DFT results

When the reaction HfCl4 → HfCl3* + Cl* at a full inhibitor layer of trimethoxy(phenyl)silane (bound by SiPh(OMe)3 → SiC9H13O3* + ½ H2; 1.3 per nm²) on clean W(110) surface (1.48 nm² cell) is calculated with r²SCAN+rVV10, the reacting Hf-Cl distance at the transition state is 3.84 Å and the reacting Cl-W distance at the transition state is 2.57 Å.